Simulation summary

## hydroxyl-terminated α-Al₂O₃(0001) at a bridging OH coverage of 15.3 nm⁻², F atom (bonded to C; accepting an H bond from O; one of 2 alike) of intact adsorbed CF2, coverage 0.73 per nm²
HSE06 ΔSCF on r2SCAN+rVV10 geometries results
remark: its lab check passed, but had no case like this
F 1s BE (vs. E_vac of the adsorbate-free surface, one-point calibration to experiment): 690.54 eV